Simulation summary

[r²SCAN] Sc4ZrN4 (I4/m): elongation of the equilibrium morphology = 1, Wulff shape flatness = 1.07, area fraction of the dominant facet family in the Wulff shape = 64 %, ⟨γ⟩_Wulff = 1.464 J m⁻², formation energy at a particle size of 5 nm = -1.721 eV per atom, sphericity of the Wulff shape = 0.82
[r²SCAN] cubic GeSi7 (P-43m): elongation of the equilibrium morphology = 1, Wulff shape flatness = 1, ⟨γ⟩_Wulff = 1.466 J m⁻², formation energy at a particle size of 5 nm = 0.237 eV per atom, sphericity of the Wulff shape = 0.96
[r2SCAN+rVV10] TaPtTe5 (Cmcm): elongation of the equilibrium morphology = 1.02, Wulff shape flatness = 3.703, area fraction of the dominant facet family in the Wulff shape = 58 %, ⟨γ⟩_Wulff = 0.37 J m⁻², formation energy at a particle size of 5 nm = -0.279 eV per atom, sphericity of the Wulff shape = 0.71
[r2SCAN+rVV10] monoclinic Cr2CoSe4 (C2/m): elongation of the equilibrium morphology = 1.12, Wulff shape flatness = 1.23, area fraction of the dominant facet family in the Wulff shape = 38 %, ⟨γ⟩_Wulff = 0.76 J m⁻², formation energy at a particle size of 5 nm = -0.561 eV per atom, sphericity of the Wulff shape = 0.876
[r2SCAN+rVV10] monoclinic InMgF5 (C2/c): elongation of the equilibrium morphology = 1.494, Wulff shape flatness = 1.07, area fraction of the dominant facet family in the Wulff shape = 45 %, ⟨γ⟩_Wulff = 0.68 J m⁻², formation energy at a particle size of 5 nm = -3.181 eV per atom, sphericity of the Wulff shape = 0.88
[r²SCAN] orthorhombic Mo5V (Cmmm): elongation of the equilibrium morphology = 1.02, Wulff shape flatness = 1, ⟨γ⟩_Wulff = 3.16 J m⁻², formation energy at a particle size of 5 nm = 0.290 eV per atom, sphericity of the Wulff shape = 0.97
[r²SCAN] tetragonal Pd4DyP2 (P4_2/mnm): elongation of the equilibrium morphology = 1, Wulff shape flatness = 1.09, ⟨γ⟩_Wulff = 1.22 J m⁻², formation energy at a particle size of 5 nm = -0.724 eV per atom, sphericity of the Wulff shape = 0.95, proportion of the equilibrium crystal habit covered by {001} faces = 1.6 %
[r²SCAN] orthorhombic ThSr2O4 (Pbam): elongation of the equilibrium morphology = 1.004, Wulff shape flatness = 1.04, area fraction of the dominant facet family in the Wulff shape = 33 %, ⟨γ⟩_Wulff = 0.95 J m⁻², formation energy at a particle size of 5 nm = -3.340 eV per atom, sphericity of the Wulff shape = 0.93
[r2SCAN+rVV10] hexagonal Mg9Si5 (P6_3/m): elongation of the equilibrium morphology = 1, Wulff shape flatness = 1.07, area fraction of the dominant facet family in the Wulff shape = 38 %, ⟨γ⟩_Wulff = 1.023 J m⁻², formation energy at a particle size of 5 nm = 0.023 eV per atom, sphericity of the Wulff shape = 0.96
[r²SCAN] CaCo2P2 (I4/mmm): elongation of the equilibrium morphology = 1, Wulff shape flatness = 1.472, area fraction of the dominant facet family in the Wulff shape = 37 %, ⟨γ⟩_Wulff = 1.25 J m⁻², formation energy at a particle size of 5 nm = -0.717 eV per atom, sphericity of the Wulff shape = 0.93
[r²SCAN] rhombohedral MoSr4O6 (R-3c): elongation of the equilibrium morphology = 1.25, Wulff shape flatness = 1, ⟨γ⟩_Wulff = 0.95 J m⁻², formation energy at a particle size of 5 nm = -2.665 eV per atom
[r²SCAN] Ni13Ir3 (Amm2): elongation of the equilibrium morphology = 1.01, Wulff shape flatness = 1.01, ⟨γ⟩_Wulff = 2.232 J m⁻², formation energy at a particle size of 5 nm = 0.224 eV per atom, sphericity of the Wulff shape = 0.93
[r²SCAN] β-MoB2 (R-3m): elongation of the equilibrium morphology = 1.23, Wulff shape flatness = 1, area fraction of the dominant facet family in the Wulff shape = 63 %, ⟨γ⟩_Wulff = 2.62 J m⁻², formation energy at a particle size of 5 nm = -0.252 eV per atom, sphericity of the Wulff shape = 0.91
[r²SCAN] monoclinic Al7Mg5O16 (P2/m): elongation of the equilibrium morphology = 1, Wulff shape flatness = 1.04, ⟨γ⟩_Wulff = 1.38 J m⁻², formation energy at a particle size of 5 nm = -2.997 eV per atom, sphericity of the Wulff shape = 0.88
[r2SCAN+rVV10] HgCd3Te4 (P-4m2): elongation of the equilibrium morphology = 1, Wulff shape flatness = 1.5, area fraction of the dominant facet family in the Wulff shape = 37 %, ⟨γ⟩_Wulff = 0.31 J m⁻², formation energy at a particle size of 5 nm = -0.333 eV per atom, sphericity of the Wulff shape = 0.88
[r²SCAN] hexagonal CdMg7 (P-6m2): elongation of the equilibrium morphology = 1, Wulff shape flatness = 1.08, area fraction of the dominant facet family in the Wulff shape = 42 %, ⟨γ⟩_Wulff = 0.68 J m⁻², formation energy at a particle size of 5 nm = 0.093 eV per atom, sphericity of the Wulff shape = 0.93
[r2SCAN+D4] Ta2PtS7 (C2/m): elongation of the equilibrium morphology = 1.53, Wulff shape flatness = 3.05, area fraction of the dominant facet family in the Wulff shape = 65 %, ⟨γ⟩_Wulff = 0.28 J m⁻², formation energy at a particle size of 5 nm = -0.804 eV per atom, sphericity of the Wulff shape = 0.66
[r²SCAN] MnCo2In8 (Cmmm): elongation of the equilibrium morphology = 1.06, Wulff shape flatness = 1.004, area fraction of the dominant facet family in the Wulff shape = 21 %, ⟨γ⟩_Wulff = 0.84 J m⁻², formation energy at a particle size of 5 nm = 0.138 eV per atom, sphericity of the Wulff shape = 0.96
[r2SCAN+rVV10] stannite Cu2ZnSiTe4 (I-42m): elongation of the equilibrium morphology = 1, Wulff shape flatness = 1.07, area fraction of the dominant facet family in the Wulff shape = 41 %, ⟨γ⟩_Wulff = 0.55 J m⁻², formation energy at a particle size of 5 nm = -0.093 eV per atom, sphericity of the Wulff shape = 0.95
[r2SCAN+rVV10] ScZr3 (P63/mmc): elongation of the equilibrium morphology = 1.07, Wulff shape flatness = 1, area fraction of the dominant facet family in the Wulff shape = 36 %, ⟨γ⟩_Wulff = 1.90 J m⁻², formation energy at a particle size of 5 nm = 0.333 eV per atom, sphericity of the Wulff shape = 0.97
[r²SCAN] tetragonal Ru2Ba3O7 (I4/mmm): elongation of the equilibrium morphology = 1, Wulff shape flatness = 1.99, area fraction of the dominant facet family in the Wulff shape = 51 %, ⟨γ⟩_Wulff = 0.706 J m⁻², formation energy at a particle size of 5 nm = -2.099 eV per atom, sphericity of the Wulff shape = 0.81
[r²SCAN] rhombohedral Hf7Ca2O16 (R-3): elongation of the equilibrium morphology = 1.19, Wulff shape flatness = 1, area fraction of the dominant facet family in the Wulff shape = 80 %, ⟨γ⟩_Wulff = 1.13 J m⁻², formation energy at a particle size of 5 nm = -3.618 eV per atom, sphericity of the Wulff shape = 0.85
[r²SCAN] tetragonal AgCoHf4 (P4/mmm): elongation of the equilibrium morphology = 1, Wulff shape flatness = 1.33, area fraction of the dominant facet family in the Wulff shape = 37.2 %, ⟨γ⟩_Wulff = 1.85 J m⁻², formation energy at a particle size of 5 nm = 0.117 eV per atom
[r²SCAN] tetragonal Hf3Ge (P4_2/n): elongation of the equilibrium morphology = 1.02, Wulff shape flatness = 1, area fraction of the dominant facet family in the Wulff shape = 19 %, ⟨γ⟩_Wulff = 1.999 J m⁻², formation energy at a particle size of 5 nm = -0.207 eV per atom, sphericity of the Wulff shape = 0.97
[r²SCAN] SrB2O4 (Pbcn): elongation of the equilibrium morphology = 1.23, Wulff shape flatness = 1.79, area fraction of the dominant facet family in the Wulff shape = 43 %, ⟨γ⟩_Wulff = 0.59 J m⁻², formation energy at a particle size of 5 nm = -2.848 eV per atom, sphericity of the Wulff shape = 0.81
[r2SCAN+rVV10] hexagonal In9Ni2Na (P6/mmm): elongation of the equilibrium morphology = 1, Wulff shape flatness = 1.094, area fraction of the dominant facet family in the Wulff shape = 43 %, ⟨γ⟩_Wulff = 0.70 J m⁻², formation energy at a particle size of 5 nm = -0.017 eV per atom, sphericity of the Wulff shape = 0.96
[r2SCAN+U] triclinic nickel(II) metavanadate: elongation of the equilibrium morphology = 1.08, Wulff shape flatness = 1.51, area fraction of the dominant facet family in the Wulff shape = 31 %, ⟨γ⟩_Wulff = 0.65 J m⁻², formation energy at a particle size of 5 nm = -2.047 eV per atom
[r2SCAN+U] rhombohedral nickel(II) stannate (R-3): elongation of the equilibrium morphology = 1, Wulff shape flatness = 1.59, area fraction of the dominant facet family in the Wulff shape = 34 %, ⟨γ⟩_Wulff = 1.34 J m⁻², formation energy at a particle size of 5 nm = -1.499 eV per atom, sphericity of the Wulff shape = 0.92
[r²SCAN] CaCu5-type lanthanum pentanickel: elongation of the equilibrium morphology = 1.09, Wulff shape flatness = 1, area fraction of the dominant facet family in the Wulff shape = 33 %, ⟨γ⟩_Wulff = 1.865 J m⁻², formation energy at a particle size of 5 nm = -0.034 eV per atom, sphericity of the Wulff shape = 0.97
[r2SCAN+rVV10] rhombohedral InAsTe2 (R3m): elongation of the equilibrium morphology = 1.08, Wulff shape flatness = 1, area fraction of the dominant facet family in the Wulff shape = 34 %, ⟨γ⟩_Wulff = 0.327 J m⁻², formation energy at a particle size of 5 nm = 0.018 eV per atom, sphericity of the Wulff shape = 0.96
[r²SCAN] NiAs-type chromium monoantimonide (P6_3/mmc): elongation of the equilibrium morphology = 1, Wulff shape flatness = 1.13, area fraction of the dominant facet family in the Wulff shape = 54 %, ⟨γ⟩_Wulff = 1.039 J m⁻², formation energy at a particle size of 5 nm = 0.024 eV per atom, sphericity of the Wulff shape = 0.95
[r²SCAN] monoclinic GaCo2Fe8 (C2/m): elongation of the equilibrium morphology = 1.029, Wulff shape flatness = 1.03, ⟨γ⟩_Wulff = 2.37 J m⁻², formation energy at a particle size of 5 nm = 0.125 eV per atom, sphericity of the Wulff shape = 0.96